Crystal	System	Functional	Remark	Ground-state partial charge on Hf from Bader analysis [e]	Atoms-in-molecules (AIM) charge on Hf with the core vacancy present and its charge counted [e]
pristine monoclinic HfO2(001)	surface Hf atom (bonded to 6 O, and to Cl of the adsorbate; 1.2 Å below the adsorbate-free surface's top heavy atom) beside reacted SiCl4 (split into Cl3Si (on Hf and O) and Cl (on Hf)), adsorbed at an areal density of 0.95/nm²	r²SCAN on r²SCAN+rVV10 geometries	the surface is metastable, as it has a lower form; includes a rearrangement of the slab; other products may be lower	2.62	2.75